Calculated properties

Formula & Theory & Remark & Base-10 logarithm of the forward reaction rate constant in s⁻¹ at 200 °C & Base-10 logarithm of the forward reaction rate constant in s⁻¹ at 300 °C & Base-10 logarithm of the forward reaction rate constant in s⁻¹ at 400 °C & log10 of the reverse rate constant in s⁻¹ at 300 °C, per site at unit coverages \\
\hline
Al–CH3 bond cleavage in adsorbed Al(CH3), giving Al* + CH3*, on Al/Ni-terminated NiAl(110) & harmonic transition-state theory on rev-vdW-DF2 & this method missed its lab check on barriers & -3.4 & -0.7 & 1.2 & 11.3 \\